## SiSn [No. 187], -2% (0001) biaxial strain
r2SCAN meta-GGA results
energy relative to the unstrained cell: 11.13 meV/atom
mean in-plane stress, positive in tension: -3.401 GPa

## Li2Ba2ZrS5 [No. 12], +0.5% (001) biaxial strain
WC results
energy relative to the unstrained cell: 0.345 meV/atom
mean in-plane stress, positive in tension: 0.490 GPa

## GeSi2 [I-4m2], -3% biaxial strain in the (001) plane, other dimensions held
GGA-PBEsol results
energy relative to the unstrained cell: 25.50 meV/atom
mean in-plane stress, positive in tension: -6.888 GPa

## zinc-blende MgSe [F-43m], -0.8% biaxial strain in the (001) plane
r2SCAN meta-GGA results
energy relative to the unstrained cell: 0.528 meV/atom
mean in-plane stress, positive in tension: -0.397 GPa

## WAlO4 [No. 12], -1% (010) biaxial strain
PET-OMat-S+D3(BJ) (machine-learned potential) results
remark: doubtful
energy relative to the unstrained cell: 2.589 meV/atom
mean in-plane stress, positive in tension: -3.953 GPa

## InAlB2N4 [No. 6], -2.25% uniaxial deformation along [001], cell otherwise fixed
GGA-PBEsol results
energy relative to the unstrained cell: 7.149 meV/atom
uniaxial stress, positive in tension: -11.07 GPa

## B2PAs [Pmc21], +2.4% biaxial strain in the (001) plane
GGA-PBEsol results
energy relative to the unstrained cell: 18.20 meV/atom
mean in-plane stress, positive in tension: 9.252 GPa

## InBP2 [No. 160], +2.4% uniaxial deformation along [1-100], cell otherwise fixed
r2SCAN meta-GGA results
energy relative to the unstrained cell: 4.039 meV/atom
uniaxial stress, positive in tension: 2.821 GPa

## AlGaN2 [R3m], -1.6% biaxial strain in the (0001) plane
PET-OMAD-S+D3(BJ) (machine-learned potential) results
energy relative to the unstrained cell: 8.016 meV/atom
mean in-plane stress, positive in tension: -7.659 GPa

## In2Ga2SSe3 [Pm], -3% biaxial strain in the (001) plane
PET-OMat-S+D3(BJ) (machine-learned potential) results
energy relative to the unstrained cell: 14.67 meV/atom
mean in-plane stress, positive in tension: -3.177 GPa

## PtAu4 [No. 87], +1.5% (100) biaxial strain
EAM (force field) results
energy relative to the unstrained cell: 2.925 meV/atom
mean in-plane stress, positive in tension: 1.649 GPa

## normal spinel magnesium aluminate, -2.4% (111) biaxial strain
GGA-PBEsol results
energy relative to the unstrained cell: 15.86 meV/atom
mean in-plane stress, positive in tension: -11.17 GPa

## WC-type zirconium monosulfide, under biaxial strain of +2% in the (10-10) plane, other dimensions fixed
PET-OMAD-S (machine-learned potential) results
energy relative to the unstrained cell: 14.47 meV/atom
mean in-plane stress, positive in tension: 6.455 GPa

## tetragonal WO3 [P4/ncc], +3% uniaxial strain along [110]
AM05 results
energy relative to the unstrained cell: 6.871 meV/atom
uniaxial stress, positive in tension: 7.426 GPa

## monoclinic hafnium oxide, -3.6% uniaxial deformation along [100], cell otherwise fixed
GGA-PBEsol results
energy relative to the unstrained cell: 15.59 meV/atom
uniaxial stress, positive in tension: -11.61 GPa

## FeSeS [No. 31], sheared by +2.25% between the [010] and [001] axes
r2SCAN meta-GGA results
energy relative to the unstrained cell: 3.047 meV/atom
shear stress: 2.905 GPa

## HfMoSi2C4 [P3m1], -1% biaxial strain in the (0001) plane
r2SCAN meta-GGA results
energy relative to the unstrained cell: 3.233 meV/atom
mean in-plane stress, positive in tension: -4.217 GPa

## Li2TeIBr5 [Cm], +2% uniaxial strain along [100], other dimensions held
PET-OMat-S+D3(BJ) (machine-learned potential) results
energy relative to the unstrained cell: 1.539 meV/atom
uniaxial stress, positive in tension: 0.826 GPa

## Al3NAs2 [I-4m2], +1.5% biaxial strain in the (001) plane
DFT-LDA results
energy relative to the unstrained cell: 3.403 meV/atom
mean in-plane stress, positive in tension: 2.128 GPa

## TiPtSSe3 [No. 6], -0.75% (100) biaxial strain
r2SCAN+D3(BJ) results
energy relative to the unstrained cell: 1.169 meV/atom
mean in-plane stress, positive in tension: -1.208 GPa

## Pb6CdSe7 [No. 139], -1% (110) biaxial strain
r2SCAN meta-GGA results
energy relative to the unstrained cell: 2.411 meV/atom
mean in-plane stress, positive in tension: -1.393 GPa

## bulk Janus 3R-MoSSe, +0.75% (0001) biaxial strain
rev-vdW-DF2 results
energy relative to the unstrained cell: 1.471 meV/atom
mean in-plane stress, positive in tension: 1.744 GPa

## In3Ga2P2Sb3 [No. 160], under uniaxial strain of -0.5% in the [0001] direction
r2SCAN+D4 results
energy relative to the unstrained cell: 0.220 meV/atom
uniaxial stress, positive in tension: -0.497 GPa

## Ca4AsSbO [No. 107], +0.8% (100) biaxial strain
MACE-MPA-0 (machine-learned potential) results
energy relative to the unstrained cell: 0.930 meV/atom
mean in-plane stress, positive in tension: 0.741 GPa